Computed values

Within r2SCAN+U, Fe2TiO5 in C2/m is found to have a lowest optical vibration at Γ of 89 cm⁻¹. Sr2CoPd2Si in C2/m was studied in r²SCAN, where its lowest optical vibration at Γ equals 33 cm⁻¹ and its highest vibration at Γ, without the longitudinal shift equals 259 cm⁻¹.